Calculated properties

r2SCAN+rVV10 gives Na2In2GeS6 (Cc) an elastic constant (C11) of 45.2 GPa, an elastic constant (C12) of 26.5 GPa, an elastic constant (C13) of 21.8 GPa, an elastic constant (C22) of 29.1 GPa, an elastic constant (C23) of 13.4 GPa and an elastic constant (C33) of 45.2 GPa. r2SCAN predicts that La2MnCo3As4 (P-4m2) has an elastic constant (C11) of 188 GPa, an elastic constant (C12) of 51.2 GPa, an elastic constant (C13) of 63.6 GPa, an elastic constant (C33) of 164 GPa, an elastic constant (C44) of 69.7 GPa and an elastic constant (C66) of 49.6 GPa.